Calculated properties

Ni segregated at the Σ7 (21-30)[0001] symmetric tilt grain boundary in hcp Ru, one solute atom per 0.61 nm² | RPBE (remark: only its sign in r2SCAN was checked against measurements; the host has moments that may be an artifact) | free-surface minus interface segregation energy per solute atom (Rice-Wang, negative = embrittling), with the most stable site on either fracture surface -0.42 eV
OH-terminated amorphous HfO$_2$ (6.7 OH nm⁻²), reaction O-H* + HfCl4 → O-HfCl3* + HCl at a full inhibitor layer of trimethoxy(propyl)silane (bound by Si(nPr)(OMe)3 + H* → SiC5H13O2* + CH4O; 2.5 per nm²), less one molecule per cell,, 1.19 nm² cell | ωB97M-V//r2SCAN+rVV10 (remark: not checked against measurements; one patch of a glass that a learned potential made) | apparent barrier (transition state vs. separated reactants) -1.09 eV | activation barrier relative to the adsorbed state 0.76 eV | TS energy on the inhibited surface relative to that on the uninhibited surface, each at its best site 0.51 eV | reaction energy from the separated reactants to the adsorbed products -1.57 eV | reaction energy including product desorption, relative to the separated reactants -1.17 eV